* Sc<sub>2</sub>Se<sub>3</sub> (scandium(III) selenide) (C2/c, No. 15), yttrium-for-scandium substitution (site 1 of 2), sublattice concentration 1/12: r2SCAN+rVV10 (remark: doubtful: it includes the strain energy of another functional's geometry) energy of substitution -0.4 eV
* h-tungsten trioxide (P6/mmm, No. 191): DFT (r2SCAN) E<sub>form</sub> -2.3 eV/atom [experimental value: WO3 (P21/c): formation enthalpy = -2.1839 eV/atom (298 K, yellow form)]
* InGaB<sub>2</sub>N<sub>4</sub> (I-42m, No. 121), neutral gallium antisite on the boron site, 72 atoms/cell: r2SCAN0 calculated width of the largest electronic gap close to E<sub>F</sub> 4.280 eV, calculated energy separation between the highest filled and lowest empty states 4.280 eV
* IrCoGa<sub>2</sub> (Fm-3m, No. 225): BEEF-vdW DOS near E<sub>F</sub> (about ±0.4 eV) 0.486 states/eV per atom, DOS spin polarization near E<sub>F</sub> 17.55 %, highest spin magnetic moment among all atomic sites 0.310 μB
* SrBe<sub>2</sub>PAs(100) (I4mm, No. 107), film 7.4 angstroms in thickness: SevenNet-l3i5 (machine-learned potential) (remark: doubtful: the cells may differ in a second way, such as a distortion that only some of them made, so their differences needn't come from the stated change) surface energy σ 0.5 J m⁻²
* MnFe<sub>6</sub>Pt<sub>2</sub>Ni (P4mm, No. 99): DFT (PBEsol) (remark: doubtful) compression modulus 212 GPa
* Ru<sub>2</sub>CoNi<sub>2</sub>Al<sub>3</sub>(11-20) (R3m, No. 160), film 4.1 angstroms in thickness: DFT (PBEsol) work function Φ 4.8 eV
* CsNaPH(11-20) (P3m1, No. 156), film 15.2 angstroms in thickness: hybrid DFT (HSE06) film thickness t from the outermost nuclear positions 13.58 angstrom, closest atom–atom distance 1.438 angstrom
* TiNi<sub>4</sub> (I4/m, No. 87): WC DOS near E<sub>F</sub> (about ±0.4 eV) 1.251 states/eV per atom
* NiB4O7 (Cmcm), Si substituting for B (site 2 of 2), 1 in 16: DD-r2SCANH (remark: doubtful) calculated width of the largest electronic gap close to E<sub>F</sub> 1.184 eV
* Pt<sub>6</sub>Ni<sub>5</sub>P(001) (Immm, No. 71), film 11.5 angstroms in thickness: DFT (PBEsol) calculated band gap 0.0 eV
* Cu2Sb-type manganese aluminum germanide, cobalt-for-aluminum substitution, sublattice concentration 1/8: DFT (PBEsol) DOS near E<sub>F</sub> (about ±0.4 eV) 0.546 states/eV per atom, DOS spin polarization near E<sub>F</sub> -26.47 %, net magnetic moment of the simulation cell (spin only) 16.35 μB, highest spin magnetic moment among all atomic sites 1.972 μB
* Li<sub>2</sub>NiO<sub>2</sub>, slab cut parallel to the (0001) plane, approximately 10 Å thick: DFT (LDA) calculated band gap 0.9 eV
* InNbO<sub>4</sub> (indium niobate) (P2/c, No. 13): hybrid DFT (HSE06) calculated min. direct gap 4.887 eV
* Be<sub>3</sub>Cd<sub>2</sub>Zn<sub>2</sub>Se<sub>7</sub> (Cm, No. 8), tellurium-for-selenium substitution (site 2 of 7), sublattice concentration 1/21: DFT (r2SCAN) length of lattice vector a 6.832 angstrom, unit cell dimension b 3.945 angstrom, unit cell dimension c 23.14 angstrom, average distance from the impurity site to the 4 nearest atoms 2.527 angstrom, volume change per atom 1.156 %
* NaNiAsO4 (R-3): hybrid DFT (HSE06) calculated width of the largest electronic gap close to E<sub>F</sub> 4.530 eV, calculated energy separation between the highest filled and lowest empty states 4.530 eV, highest spin magnetic moment among all atomic sites 1.754 μB